compound	symmetry	case	method	remark	mass-weighted displacement ΔQ between the charge states (+3/+2) [amu^½ Å]	largest displacement of an atom between the charge states (+3/+2) [Å]
monoclinic HfO2	P21/c	substitutional tellurium impurity at the oxygen site, on the O site with 4 Hf neighbours at a mean 2.20 Å, net spin 1 μB at charge +3 and 0 μB at charge +2, in a metastable form at charge +2	r2SCAN	it has rearranged away from the named sites; one charge is never the lowest (negative U)	3.35	0.25